Computed values

r²SCAN with spin-orbit coupling predicts that chalcopyrite zinc germanium diarsenide [#122] has a spin splitting at the bottom of the conduction band with the r2SCAN meta-GGA of 0.000 meV, a Rashba parameter at the conduction band minimum (r2SCAN) of 0.06 eV Å, a proportion of conduction band edge spin polarization along one axis, r2SCAN meta-GGA of 50 %, an overall single-axis fraction of the CBM spin texture (r2SCAN) of 50 % and a valley splitting at the valence band maximum (r2SCAN) of 0.000 meV.